Simulation summary

- unsupported (001) nanosheet comprising 8 cationic layers of orthorhombic Pca21-HfO2, c as polar axis, positive polar surface functionalized with OH⁻ and negative one with H⁺, areal density 1 per 26 Å² each: r²SCAN+rVV10 (remark: not checked against measurements) eff. coordination no., cation layer 1 from the positive-polarization side 5.6, eff. coordination no., cation layer 2 from the positive-polarization side 6.8, eff. coordination no., cation layer 3 from the positive-polarization side 6.8, eff. coordination no., cation layer 4 from the positive-polarization side 6.8, eff. coordination no., cation layer 5 from the positive-polarization side 6.8, eff. coordination no., cation layer 6 from the positive-polarization side 6.8